DFT results

At the diffusion Monte Carlo on cohesion (with LDA's fixed nodes, against r2SCAN) level, Rb2K(CO3)F (C2) shows a correction by diffusion Monte Carlo to the cohesive energy of 0.01 eV per atom. At the r2SCAN meta-GGA level, ScV2Ga4 (I4/mmm) shows a largest atomic moment of 1.57 μB, a magnetisation of 0.00 T, a size of the spin polarisation at Fermi level of 0.00 % and a lead of parallel spins over the best other order of -115 meV per magnetic atom.